Task: estimate the r2SCAN meta-GGA result for a neutral copper antisite on the manganese site in tetragonal CuMnTe₂ (P4̄m2, No. 115) (32 atoms per supercell).
Answer: density of states within about 0.4 eV of the Fermi level 0.549 states/eV per atom, spin polarisation near the Fermi level 42.03 %, net spin moment of the cell 26.1 μB and largest spin moment on one atom 4.315 μB

Task: estimate the GGA-PBEsol result for a (100)-oriented surface of tetragonal GeTaY (P4/nmm, No. 129) (6.0 Å thick film).
Answer: density of states within about 0.2 eV of the Fermi level 1.186 states/eV per atom

Task: estimate the DFT-LDA result for a neutral oxygen interstitial defect in monoclinic Cd₂K₂STe₂ (C2/m, No. 12) (28-atom supercell, referenced to the pure elements) (remark: doubtful: it includes the strain energy of another functional's geometry).
Answer: defect formation energy -1.25 eV

Q: What does GGA-PBEsol give for orthorhombic CrMn₆W (Amm2, No. 38)?
A: The volume is 11.4 Å³/atom.

Task: estimate the GGA-PBEsol result for monoclinic CoFe₃Ni₆ (P2₁/m, No. 11).
Answer: longitudinal speed of sound in a polycrystal 6.283 km/s, transverse speed of sound in a polycrystal 3.362 km/s and elastic Debye temperature 508.7 K

Q: What does HSE06 hybrid DFT give for the (100) surface of TaNbWSi6 (Fmm2) (6.9 Å film)?
A: The work function is 4.08 eV.

Q: What does HSE06 hybrid DFT give for the (100) surface of Mg2SnSiP4 (I-4) (5.8 Å film)?
A: The electron affinity is 3.73 eV.

Q: What does HSE06 hybrid DFT give for Ir substituting for Nb in L12 NbRu3 (Pm-3m) (1 in 8) (remark: doubtful)?
A: The substitution energy is 1.27 eV.

Task: estimate the r2SCAN meta-GGA result for a neutral Zn-on-Pd antisite (next to 2 Hf, 4 Pd and 6 Zn) in HfPd6Zn5 (Cmmm) (36-atom cell).
Answer: mean outward shift of the defect site's first shell of neighbours -0.004 Å and largest shift of a host atom 0.057 Å

Task: estimate the r²SCAN+SOC result for the (10-11) surface of Ta6Nb (R-3) (8.2 Å film).
Answer: work function 3.98 eV

Q: What does r2SCAN meta-GGA give for a thin film exposing the (112̄0) face of CaNiSi₂ (about 8 Å thick, orientation given in the ordered crystal's axes, with barium in place of the outermost calcium)?
A: The calculated band gap is 0.00 eV.

Task: estimate the r²SCAN+rVV10 result for a (010)-oriented surface of orthorhombic CoHfSi (Pnma, No. 62) (7.6 Å thick film).
Answer: calculated band gap 0.00 eV